Calculated properties

formula	symmetry	method	result
monoclinic Ag2ZnS4C4N4	C2/c	HSE	computed least direct gap 4.29 eV
orthorhombic ZnHg2S3	Cmc21	r²SCAN+rVV10	density 6.70 g/cm³; energy above competing phases 32 meV/atom; cohesive energy 2.52 eV/atom